Calculated properties

LDA run on SnMgO2 in No. 99 finished: formation energy = -1.82 eV atom⁻¹
LAK run on YLi2B2C in I4/mmm (remark: doubtful: it includes the strain energy of another functional's geometry) finished: formation energy = -0.20 eV atom⁻¹
MACE-MPA-0 (machine-learned potential) run on GePb7C7Sn in No. 156 finished: formation energy = 1.22 eV atom⁻¹
LDA run on B3NPAs in No. 8 (remark: doubtful: it includes the strain energy of another functional's geometry) finished: formation energy = -0.16 eV atom⁻¹
GGA-PBE run on TiNbCN in No. 160 (remark: doubtful: it includes the strain energy of another functional's geometry) finished: formation energy = -1.14 eV atom⁻¹
SevenNet-0 (machine-learned potential) run on MnPdAs in No. 189 finished: formation energy = -0.26 eV atom⁻¹
WC run on KLaHfPbO6 in No. 216 (remark: doubtful: it includes the strain energy of another functional's geometry) finished: formation energy = -2.49 eV atom⁻¹
rVV10 run on ordered Al0.5In0.5P in No. 123 finished: formation energy = -0.06 eV atom⁻¹
PBE+U run on Na4Cr3Mn3O12 in No. 22 finished: formation energy = -1.90 eV atom⁻¹
LAK run on PdNiSn2 in No. 31 (remark: doubtful: it includes the strain energy of another functional's geometry) finished: formation energy = -0.04 eV atom⁻¹
LDA run on rutile HfO2 (remark: doubtful: it includes the strain energy of another functional's geometry) finished: formation energy = -3.82 eV atom⁻¹; vs experiment: HfO2 (hafnia): formation enthalpy -1113 kJ/mol (298.15 K)
GGA-PBE run on Sc2InBi3 in P-6m2 finished: formation energy = -0.32 eV atom⁻¹
GGA-PBEsol run on Pt2Sb3 in No. 194 finished: formation energy = -0.32 eV atom⁻¹
revTPSS run on Pd3Co3Si2Ge in No. 6 (remark: doubtful: it includes the strain energy of another functional's geometry) finished: formation energy = -0.42 eV atom⁻¹
SCAN run on Cr3CN2 in Immm (remark: doubtful: it includes the strain energy of another functional's geometry) finished: formation energy = -0.36 eV atom⁻¹
PET-OMAD-S (machine-learned potential) run on Hf3Nb2Al3 in No. 193 finished: formation energy = -0.32 eV atom⁻¹
PBE+D3 run on ordered Ga0.5Al0.5P0.5Sb0.5 in No. 160 finished: formation energy = -0.27 eV atom⁻¹
r²SCAN run on La3AlO6 in No. 6 finished: formation energy = -3.57 eV atom⁻¹
PW91 run on CrMn2GaN in P4/mmm, P4/mmm order with 33% unlike pairs (remark: doubtful: it includes the strain energy of another functional's geometry) finished: formation energy = -0.27 eV atom⁻¹
MACE-MPA-0 (machine-learned potential) run on Na2CdSn in No. 194 finished: formation energy = -0.20 eV atom⁻¹
WC run on Cs2TeBrF6 in No. 225 (remark: doubtful: it includes the strain energy of another functional's geometry) finished: formation energy = -2.12 eV atom⁻¹
r²SCAN run on HgZnS2 in P3m1 (remark: doubtful: it includes the strain energy of another functional's geometry) finished: formation energy = -0.59 eV atom⁻¹
SevenNet-l3i5 (machine-learned potential) run on Ti4VCN4 in No. 160 finished: formation energy = -1.44 eV atom⁻¹
GGA-PBEsol run on HgZnO2 in R3m finished: formation energy = -0.81 eV atom⁻¹
GGA-PBE run on CaNi6As4 in No. 187 finished: formation energy = -0.42 eV atom⁻¹
MACE-MPA-0 (machine-learned potential) run on In6N3P2As in No. 156 finished: formation energy = 0.05 eV atom⁻¹
GGA-PBEsol run on MnCd2S3 in No. 119 finished: formation energy = -0.60 eV atom⁻¹
r²SCAN run on Pb2AsVO6 in No. 123 (remark: doubtful: it includes the strain energy of another functional's geometry) finished: formation energy = -1.57 eV atom⁻¹
GGA-PBEsol run on ZnSn3O4 in No. 123 (remark: doubtful: it includes the strain energy of another functional's geometry) finished: formation energy = -1.08 eV atom⁻¹
PET-OMat-S (machine-learned potential) run on MgHf11Si8 in No. 83 finished: formation energy = -0.74 eV atom⁻¹
PET-OMat-S (machine-learned potential) run on In4NP2Sb in P-4m2 finished: formation energy = 0.01 eV atom⁻¹
MACE-MPA-0 (machine-learned potential) run on TiSnP2I2 in No. 6 (remark: doubtful: it includes the strain energy of another functional's geometry) finished: formation energy = -0.30 eV atom⁻¹